DFT results

| crystal | symmetry | system | theory | remark | conduction-band effective mass [m_e] |
|---|---|---|---|---|---|
| cubic cesium silver bismuth bromide | - | external pressure of 2 GPa | r²SCAN | - | 0.29 |
| Cs2Au2TiS4 | C222 | - | r²SCAN | - | 0.65 |
| Mg6GeO8 | Fm-3m, cubic | - | r²SCAN+D3(BJ)-ATM | - | 0.38 |
| Mg2CdC3N6 | C2/m, monoclinic | - | r²SCAN | doubtful | 1.06 |
| Sn4Se5S3 | Cm, monoclinic | - | rev-vdW-DF2 | doubtful: the gap is so narrow that the bands may be inverted | 0.32 |
| BaGa2As2O7 | R32 | - | r²SCAN | - | 1.76 |
| Ba3S2Te | P-3m1, trigonal | - | PBEsol+D3(BJ) | - | 0.37 |
| In5AlAs6 | R3 | - | r²SCAN | - | 0.04 |